We ran DFT (PBEsol) on AsCuN2 (I-42d, No. 122) (remark: without LO-TO splitting) and found that its top zone-centre optical mode is 704 cm-1.

When BaMgAuSi2 (I-4m2) is calculated with AM05 (remark: without LO-TO splitting), the top zone-centre optical mode is 366 cm-1.

When Al2FeNi (P4/mmm, No. 123) is calculated with SevenNet-0 (machine-learned potential) (remark: without LO-TO splitting), the top zone-centre optical mode is 344 cm-1.

We ran PET-MAD-S 1.6 (machine-learned potential) on Ge2Nb2Si4W (C2/m, No. 12) (remark: without LO-TO splitting) and found that its top zone-centre optical mode is 353 cm-1.

When LiPdTi8Zn2 (I4/mmm, No. 139) is calculated with DFT (PBEsol) (remark: without LO-TO splitting), the top zone-centre optical mode is 450 cm-1.

We ran PET-OMat-S (machine-learned potential) on ZrP (P63/mmc) (remark: without LO-TO splitting) and found that its top zone-centre optical mode is 341 cm-1.

When Ag3CrH6 (C2/m, No. 12) is calculated with PET-OMat-S (machine-learned potential) (remark: doubtful: it relaxed to a cell whose proportions differ from the given one's by over 8%; without LO-TO splitting), the top zone-centre optical mode is 1606 cm-1.

We ran rVV10 on Pt3S3Se5Ti (P3m1, No. 156) (remark: without LO-TO splitting) and found that its top zone-centre optical mode is 304 cm-1.

We ran MACE-MPA-0 (machine-learned potential) on Al5Ir2Ti (I4/mmm, No. 139) (remark: without LO-TO splitting) and found that its top zone-centre optical mode is 330 cm-1.

When Co4HfSc3 (Pmmm, No. 47) is calculated with MACE-MPA-0 (machine-learned potential) (remark: without LO-TO splitting), the top zone-centre optical mode is 242 cm-1.

We ran PET-OMat-S (machine-learned potential) on NSc4Ti2 (I4/mmm, No. 139) (remark: without LO-TO splitting) and found that its top zone-centre optical mode is 539 cm-1.

When Bi4P4S3Se8Te (Pm, No. 6) is calculated with PET-MAD-S 1.6+D3(BJ) (machine-learned potential) (remark: without LO-TO splitting), the top zone-centre optical mode is 452 cm-1.

We ran DFT (PBEsol) on Ag2BaSeSiTe3 (Cmm2, No. 35) (remark: without LO-TO splitting) and found that its top zone-centre optical mode is 404 cm-1.

When AsTeU (P4/nmm, No. 129) (under biaxial strain of +3% in the (001) plane) is calculated with DFT (PBEsol) (remark: without LO-TO splitting), the top zone-centre optical mode is 186 cm-1.

We ran HSE06 hybrid DFT on Al4InRhSc (P4/mmm, No. 123) (remark: without LO-TO splitting) and found that its top zone-centre optical mode is 372 cm-1.

When MnPd5 (Amm2, No. 38) is calculated with PET-OMat-S (machine-learned potential) (remark: without LO-TO splitting), the top zone-centre optical mode is 211 cm-1.

We ran DFT (PBEsol) on CrCu2 (Pnma, No. 62) (remark: not the ground state; doubtful; without LO-TO splitting) and found that its top zone-centre optical mode is 299 cm-1.

When CoFe2Ni2Pt2 (C2/m, No. 12) is calculated with PET-OMat-S (machine-learned potential) (remark: without LO-TO splitting), the top zone-centre optical mode is 255 cm-1.

When B2CSc (Pmma, No. 51) is calculated with PET-OMat-S (machine-learned potential) (remark: without LO-TO splitting), the top zone-centre optical mode is 1361 cm-1.

When AlFeMn6O2 (Fm-3m, No. 225) is calculated with PET-OMat-S (machine-learned potential) (remark: without LO-TO splitting), the top zone-centre optical mode is 366 cm-1.

We ran SevenNet-0 (machine-learned potential) on WY2 (I4/mmm, No. 139) (at a pressure of 8 GPa) (remark: without LO-TO splitting) and found that its top zone-centre optical mode is 164 cm-1.

We ran MACE-MPA-0 (machine-learned potential) on Bi4Cd2GeSn (Ama2, No. 40) (remark: without LO-TO splitting) and found that its top zone-centre optical mode is 154 cm-1.

We ran MEAM (force field) on Co4Cr (I4/m, No. 87) (remark: without LO-TO splitting) and found that its top zone-centre optical mode is 246 cm-1.

When Cd2PbSe2Te (Immm, No. 71) is calculated with PET-OMAD-S (machine-learned potential) (remark: without LO-TO splitting), the top zone-centre optical mode is 150 cm-1.